1. neutral Ag atom interacting with a neutral Cs atom in vacuum, lowest electronic state found, interaction energy divided by the bare nuclear Coulomb repulsion: scalar-relativistic r²SCAN (remark: not checked against measurements) screening function at r = 0.35 Å 0.0884, screening function at r = 0.4 Å 0.0704, screening function at r = 0.45 Å 0.0573, screening function at r = 0.5 Å 0.0472, screening function at r = 0.6 Å 0.0319, screening function at r = 0.7 Å 0.0217
2. neutral Ca atom interacting with a neutral Nb atom in vacuum, lowest state found, referenced to the free atoms: scalar-relativistic MP2 (remark: not checked against measurements) interaction energy at a separation of 1.5 Å 14.55 eV, interaction energy at a separation of 1.6 Å 9.315 eV, interaction energy at a separation of 1.8 Å 3.696 eV
3. pristine TiN(100), reaction RuCp2 → C10H9Ru* + H* (by C-H scission, with the H going to the surface's N; RuCp2 = bis(cyclopentadienyl)ruthenium) at a full inhibitor layer of butanethiol (bound by BuSH → C4H9S* + ½ H2; 5.6 per nm²), less one molecule per cell,, 1.78 nm² slab cell, gas phase at 10 Pa: transition-state theory on r²SCAN+rVV10 (remark: not checked against measurements; a higher saddle may lie on the way; an unconfirmed saddle; other bonds change too; the reference layer relaxed to a lower form; with estimated vibrations) activation energy for reaction out of the adsorbed state from the Arrhenius equation at 250 °C 3.61 eV, log10(A / s⁻¹) for the reaction from the adsorbed state at 250 °C 12.8, log10 of the rate constant from the adsorbed state in s⁻¹ at 250 °C -22.0, lg(k$_{rev}$/s⁻¹), T = 250 °C 4.5, log10(r$_{fwd}$ / s⁻¹) per site at 250 °C, reverse reaction neglected -30.1
4. an O vacancy in amorphous InGaZnO4 of low density (4.75 g/cm³), 168-atom sample no. 3: HSE06 (relaxed in HSE06) (remark: a learned potential made the glass; not checked against measurements; the RPA puts such levels lower in energy) CTL (+2/0) depth from the CBM, most stable site at each charge 0.20 eV
5. zirconium diboride [P6/mmm, no. 191], AlB$_2$-type, (0001)[1-100] shear, other stress components relaxed: RPBE (remark: not checked against measurements; in r2SCAN an instability sets in before the peak) γ$_{eng}$ at τ$_{peak}$ 28 %
6. a-SiO$_2$ (4.1 OH/nm²), Cl atom (in Cl3Ta; bonded to Ta; accepting an H bond from O; Cl-Ta 2.37 Å) of the adsorbed product of the step O-H* + O-TaCl4* → (O)2TaCl3* + HCl (earlier: TaCl5 binds at O-H and loses Cl as HCl), coverage 0.69 × 10¹⁴ cm⁻²: PBEsol ΔSCF on r²SCAN+rVV10 geometries (remark: its lab check passed, but had no case like this; one small patch, and a learned potential made the glass; the surface is metastable, as it has a lower form; the product may have lower forms) Cl 2p3/2 XPS binding energy referred to the vacuum level of the surface before adsorption and calibrated to a single measured peak 204.85 eV
7. added nitrogen atom in amorphous Ti$_{37}$Al$_{27}$C$_{36}$, in one cell, at the most stable site, with nearby atoms Al 1.93, Ti 2.08, Ti 2.10, Ti 2.17, Ti 2.24, Ti 2.25 Å away: r2SCAN (remark: a learned potential made the glass) nitrogen vibrational wavenumber in the fixed host (lowest of three modes) 408 1/cm, frequency of the second-lowest of the three nitrogen vibrational modes with the host held fixed 498 1/cm, highest of the three N vibrational frequencies with host atoms fixed 561 1/cm
8. amorphous Al$_2$O$_3$ film between (111)-oriented platinum electrodes, Al atom (bonded to 3 O at 1.75 to 1.80 Å and 2 Pt at 2.55 to 2.73 Å; 2.2 Å into the amorphous Al2O3 from the electrode's outer plane) in a stack: r2SCAN (remark: one small model of the interface) Bader atomic charge Q$_B$(Al) in the electronic ground state 2.52 e, screening charge (electrons gained) on the core-hole atom in bands within roughly 1 eV of E$_F$ 0.03
9. Cu$_6$TlS$_4$ [I4/mmm, no. 139], relaxed using the r2SCAN functional: LAK + Boltzmann transport with a constant relaxation time (remark: the same calculation in r2SCAN missed its lab check on Hall coefficients for a constant mean free path; so anisotropic that a polycrystal's value can lie far from the mean) weak-field ordinary Hall coefficient at 295 K with the magnetic field along the a axis 2.72 ×10⁻¹⁰ m³/C, normal Hall coefficient at 295 K in a weak magnetic field parallel to c (negative for n-type conduction) 5.04 ×10⁻¹⁰ m³/C, direction-averaged initial slope dρ_H/dB of the ordinary Hall resistivity at 295 K (negative if electron-like) 3.49 ×10⁻¹⁰ m³/C
10. wurtzite AlN with Be on 4.17% of the cation sites and Si on 4.17% of the cation sites, stress-free, one quasi-random Al44Be2Si2N48 cell: r²SCAN+rVV10 average AIM (Bader) charge of Al 2.50 e, average AIM (Bader) charge of Be 1.73 e, average AIM (Bader) charge of Si 3.15 e, average AIM (Bader) charge of N -2.50 e
11. Ge–O bond-breaking reaction of the GeO$_2$ model cluster Ge(OH)$_3$-OGe(OH)$_3$ with HO$_2$⁻ (O–O bond retained) in water, 3 additional explicit water molecules, 1 M etchant, associative mechanism: r²SCAN-D4/SMD//B3LYP-D4 (remark: this method missed its lab check; the change with temperature is unreliable) log10(k$_{Eyring}$/s⁻¹) per bond at 80 °C with 1 mol/L etchant 7.1
12. gas-phase reaction BCl2(NHiPr) → BCl2(NH2) + propene: CCSD(T)//PBE0-D3(BJ) (remark: not checked against measurements) ΔH(298 K) of reaction 74.8 kJ mol⁻¹
13. O-deficient orthorhombic Pca2_1 HfO$_2$ with uncompensated vacancies on 1.56% of the O sites, (001) film at +2% biaxial strain, Hf32O63 cell, uniform polarization reversal with the polar and spacer layers swapping roles: r2SCAN (remark: the same calculation in r2SCAN+rVV10 missed its lab check; real films switch at far lower fields) forward intrinsic coercive field (maximum-slope estimate from the switching path) 35.7 MV/cm, theoretical intrinsic coercivity from the steepest slope of the polarization-reversal path, backward 28.7 MV/cm
14. monoclinic hafnium oxide, F interstitial next to the H interstitial, charge -1, spin 1/2, about C1 symmetry, nucleus: Hf with 7 O at 2.04 to 2.25 Å, 3.52 Å from the atom with the most spin: DD-PBE0 on HSE06 geometries (remark: this charge is never the stable one) N↑ − N↓ in the atom's Voronoi cell 0.013 electrons
15. gaseous W(OH)3⁺, singlet, cation of: trihydroxotungsten: ωB97X-D3(BJ) Hirshfeld charge q(W) 0.83 e, Hirshfeld partial charge of each hydroxide ligand 0.06 e
16. the Σ7 (321)[-111] symmetric tilt grain boundary in fcc Ir: r2SCAN (remark: this method missed its lab check) GBE 1.521 J m⁻², excess volume divided by interface area, δV 0.28 Å
17. Al(Me-amd)Cl$_2$ adsorbed on Al/Rh-terminated RhAl(110), Me-amd: N,N'-dimethylacetamidinate: detailed balance with unit sticking on r²SCAN+rVV10//rev-vdW-DF2 (remark: the same calculation in rev-vdW-DF2 missed its lab check on binding energies) log10 of the thermal desorption rate constant k$_{des}$ in s⁻¹ at 200 °C -0.7, log10 of the thermal desorption rate constant k$_{des}$ in s⁻¹ at 300 °C 3.0, log10 of the thermal desorption rate constant k$_{des}$ in s⁻¹ at 400 °C 5.5
18. SnZnCa [P6$_3$/mmc, no. 194], relaxed using the r2SCAN functional: PBEsol specific Sharvin conductance, (0001) plane 0.0535 ×10¹⁵ S/m², specific Sharvin conductance, (10-10) plane 0.115 ×10¹⁵ S/m², specific Sharvin conductance, (11-20) plane 0.118 ×10¹⁵ S/m², specific Sharvin conductance, (10-11) plane 0.108 ×10¹⁵ S/m²
19. a-In-Ga-O (cation ratio In:Ga = 1:1), O atom (bonded to 3 In and 1 Ga; 3.36 Å from the defect) at an O vacancy (charge +2; the missing O was bonded to 2 In and 1 Ga; nearest metals In at 2.2 Å, In at 2.2 Å, Ga at 2.3 Å, Ga at 3.5 Å and Ga at 3.5 Å): r2SCAN (remark: not checked against measurements; a learned potential made the glass; without the cell's charged background, about 0.2 eV higher per unit of positive charge; with the core hole its sign may differ) initial-state contribution to the O 1s binding energy shift from the average over O atoms in the defect-free film 0.64 eV, change in the atom's initial-state O 1s binding energy on introducing the defect 0.04 eV
20. Pca2₁ HfO$_2$ with Ba on 6.25% and Mo on 6.25% of the cation sites, σ = 0, single SQS configuration, Hf$_{28}$Ba$_2$Mo$_2$O$_{64}$: LDA (remark: not checked against measurements; uncertain, as one strain is very soft) B$_{VRH}$ 204 GPa, shear modulus (Voigt–Reuss–Hill average) 96 GPa
21. wurtzite Al0.75Sc0.25N with Zr on 18.8% of the cation sites and compensating vacancies on 6.25% of the cation sites, stress-free, one quasi-random Al24Sc12Zr9N48 cell: r2SCAN ε$_⊥$(0) relative to c at fixed strain 11.00, ε$_{33}$^S (static) 27.17
22. antipolar orthorhombic (Pbca) HfO2 with Al on 12.5% of the cation sites, Ti on 6.25% of the cation sites and compensating vacancies on 3.12% of the O sites, stress-free, one quasi-random Hf26Al4Ti2O62 cell: r²SCAN+rVV10 effective CN of Al 5.0, average length of bonds to Al 1.915 Å, effective CN of Hf 6.7, average length of bonds to Hf 2.121 Å, effective CN of Ti 6.1, average length of bonds to Ti 2.026 Å
23. SiMeCl3 adsorbed on fluorinated α-Al2O3(0001), with 15.3 bridging F per nm², coverage 0.73 per nm², intact: RPBE-D3//r²SCAN+rVV10 (remark: not checked against measurements) binding energy to the surface (negative if bound) -0.34 eV
24. gas-phase oxidative addition of HCl to RhH(CO)$_3$ to form RhH$_2$Cl(CO)$_3$: transition-state theory with Eckart tunneling on r²SCAN-D4//ωB97X-D3(BJ) (remark: the same calculation in ωB97M-V missed its lab check on rates; may be far slower at low pressure) log₁₀ of the second-order rate constant (cm³ molecule⁻¹ s⁻¹) in the infinite-pressure limit at 100 °C -17.2, log₁₀ of the second-order rate constant (cm³ molecule⁻¹ s⁻¹) in the infinite-pressure limit at 200 °C -16.4, log₁₀ of the second-order rate constant (cm³ molecule⁻¹ s⁻¹) in the infinite-pressure limit at 300 °C -15.7, log₁₀ of the second-order rate constant (cm³ molecule⁻¹ s⁻¹) in the infinite-pressure limit at 400 °C -15.3